Compound & System & Theory & Remark & Result \\
\hline
the reaction Ru(Me-amd)2(CO)2* → Ru(Me-amd)2(CO)* + CO* on Al-terminated RuAl(100) precovered with 4.3 C2H5 per nm² & 1.61 nm² cell, Me-amd: N,N'-dimethylacetamidinate & harmonic transition-state theory on optB88-vdW//rev-vdW-DF2 & the same calculation in rev-vdW-DF2 missed its lab check on clean surfaces' barriers; may be too fast, as any rise to the separated fragments isn't counted & log10(k$_1$/s⁻¹), forward step, T = 200 °C -13.8; log10(k$_1$/s⁻¹), forward step, T = 300 °C -10.1; log10(k$_1$/s⁻¹), forward step, T = 400 °C -7.4; log10(reaction probability per collision from the gas) at 300 °C, site blocking by the layer ignored -19.5 \\
H atom transfer from adsorbed CH$_3$CHCH to the Al-terminated Ni$_2$Al$_3$(10-11) surface, leaving CH$_3$CCH* & - & harmonic transition-state theory on RPBE//rev-vdW-DF2 & - & log10(k$_1$/s⁻¹), forward step, T = 200 °C 8.2; log10(k$_1$/s⁻¹), forward step, T = 300 °C 9.0; log10(k$_1$/s⁻¹), forward step, T = 400 °C 9.7; log10(k$_{rev}$/s⁻¹) at 300 °C, per site at unit coverages 5.3 \\
the reaction WCl3* → WCl2* + Cl* on W(110) & - & harmonic transition-state theory on optB88-vdW//rev-vdW-DF2 & the same calculation in rev-vdW-DF2 missed its lab check on barriers; the saddle is mainly another motion than the bond's breaking & log10(k$_1$/s⁻¹), forward step, T = 200 °C 8.5; log10(k$_1$/s⁻¹), forward step, T = 300 °C 9.3; log10(k$_1$/s⁻¹), forward step, T = 400 °C 9.8; log10(k$_{rev}$/s⁻¹) at 300 °C, per site at unit coverages 2.1 \\
the reaction Ti(N(CH3)2)Cl* → TiCl* + N(CH3)2* on Si/Ti-terminated Ti5Si3(0001) & - & harmonic transition-state theory on rev-vdW-DF2 & this method missed its lab check on barriers; the program warned about an electronic state & log10(k$_1$/s⁻¹), forward step, T = 200 °C 6.9; log10(k$_1$/s⁻¹), forward step, T = 300 °C 7.9; log10(k$_1$/s⁻¹), forward step, T = 400 °C 8.6; log10(k$_{rev}$/s⁻¹) at 300 °C, per site at unit coverages 8.1 \\
reaction Ir(cod)(Cp)* → Ir(cod)* + (Cp)* on Ir(100) & cod: 1,5-cyclooctadiene & harmonic transition-state theory on r²SCAN+rVV10//rev-vdW-DF2 & the same calculation in rev-vdW-DF2 missed its lab check on barriers; DFT didn't follow the whole path & log10(k$_1$/s⁻¹), forward step, T = 200 °C 10.1; log10(k$_1$/s⁻¹), forward step, T = 300 °C 10.5; log10(k$_1$/s⁻¹), forward step, T = 400 °C 10.7; log10(k$_{rev}$/s⁻¹) at 300 °C, per site at unit coverages -26.0; log10 of the probability of reaction per surface impingement from the gas at 300 °C 0.0 \\
the reaction CH3CH(CH3)NCCH3* → CH3C(CH3)NCCH3* + H* on Al/Cu-terminated θ-CuAl2(101) & - & harmonic transition-state theory on r²SCAN+rVV10//rev-vdW-DF2 & the same calculation in rev-vdW-DF2 missed its lab check on barriers & log10(k$_1$/s⁻¹), forward step, T = 200 °C -1.0; log10(k$_1$/s⁻¹), forward step, T = 300 °C 1.4; log10(k$_1$/s⁻¹), forward step, T = 400 °C 3.2; log10(k$_{rev}$/s⁻¹) at 300 °C, per site at unit coverages 6.9 \\
reaction Ru(cod)(CO)3* → Ru(cyclo[CCH2CH2CHCHCH2CH2CH])(CO)3* + H* on Ru(0001) precovered with 10.1 H per nm² & 1.59 nm² cell, cod: 1,5-cyclooctadiene & harmonic transition-state theory on RPBE//rev-vdW-DF2 & a bond is so stretched that an adsorbate may be little more than its pieces; a ligand is bound by another atom than usual; the barrier may be far too high, as the path may not begin at the reactant's lowest pose; the search may have missed a lower arrangement of the layer; only an estimate, as no saddle converged; may be too fast, as any rise to the separated fragments isn't counted & log10(k$_1$/s⁻¹), forward step, T = 200 °C 7.0; log10(k$_1$/s⁻¹), forward step, T = 300 °C 8.1; log10(k$_1$/s⁻¹), forward step, T = 400 °C 8.8 \\
the reaction Ni(CH3)Cl* → NiCl* + CH3* on Al-terminated NiAl(100) & - & harmonic transition-state theory on rev-vdW-DF2 & this method missed its lab check on barriers; the saddle has no imaginary mode on a rigid slab & log10(k$_1$/s⁻¹), forward step, T = 200 °C 8.2; log10(k$_1$/s⁻¹), forward step, T = 300 °C 9.1; log10(k$_1$/s⁻¹), forward step, T = 400 °C 9.7; log10(k$_{rev}$/s⁻¹) at 300 °C, per site at unit coverages 6.8 \\
SiH$_2$Cl$_2$* → SiHCl$_2$* + H* on the Si-terminated CoSi$_2$(111) surface with 1.3 iPr-amd/nm² preadsorbed & 1.49 nm² cell, iPr-amd: N,N'-diisopropylacetamidinate & harmonic transition-state theory on RPBE//rev-vdW-DF2 & the reactant is unbound in this method, so this means little & log10(k$_1$/s⁻¹), forward step, T = 200 °C -4.8; log10(k$_1$/s⁻¹), forward step, T = 300 °C -1.9; log10(k$_1$/s⁻¹), forward step, T = 400 °C 0.2 \\
reaction Rh(cod)(Cp)* → Rh(cyclo[CCH2CH2CHCHCH2CH2CH])(Cp)* + H* on Rh(211) precovered with 11.2 H per nm² & 1.78 nm² cell, cod: 1,5-cyclooctadiene & harmonic transition-state theory on RPBE//rev-vdW-DF2 & an adsorbate's ring lies on the surface, and has nearly left its metal; the barrier may be too high, as the path starts above the reactants' lowest state; may be too fast, as any rise to the separated fragments isn't counted; the reactant is unbound in this method, so this means little & log10(k$_1$/s⁻¹), forward step, T = 200 °C -6.1; log10(k$_1$/s⁻¹), forward step, T = 300 °C -2.9; log10(k$_1$/s⁻¹), forward step, T = 400 °C -0.6 \\
reaction CHCHC* → CHCC* + H* on Si-terminated ZrSi$_2$(021) (axes c < a < b) & - & harmonic transition-state theory on r²SCAN+rVV10//rev-vdW-DF2 & the same calculation in rev-vdW-DF2 missed its lab check on barriers; a much lower path may exist & log10(k$_1$/s⁻¹), forward step, T = 200 °C -1.3; log10(k$_1$/s⁻¹), forward step, T = 300 °C 1.2; log10(k$_1$/s⁻¹), forward step, T = 400 °C 3.1; log10(k$_{rev}$/s⁻¹) at 300 °C, per site at unit coverages 1.0 \\
step in which adsorbed N$_2$H$_4$ and adsorbed I react to give adsorbed NH$_2$NH and adsorbed HI on Hf/N-terminated HfN(100) & - & harmonic transition-state theory on optB88-vdW//rev-vdW-DF2 & the same calculation in rev-vdW-DF2 missed its lab check on barriers; freeing the products takes more than this barrier; a lower minimum lies just before the saddle; probably too high; no saddle, and the path may rise further; a reactant or product has no intact minimum & log10 of the forward rate constant in site⁻¹ s⁻¹ at 200 °C and unit coverages -1.5; log10 of the forward rate constant in site⁻¹ s⁻¹ at 300 °C and unit coverages 1.2; log10 of the forward rate constant in site⁻¹ s⁻¹ at 400 °C and unit coverages 3.2 \\